With PBEsol+SOC, we obtain for BaPd$_4$O$_8$ (space group R$\bar{3}$m) (remark: doubtful: a missing or small moment may come from starting with too little spin, or none) a density of states within about 0.4 eV of the Fermi energy of 0.826 states/eV per atom.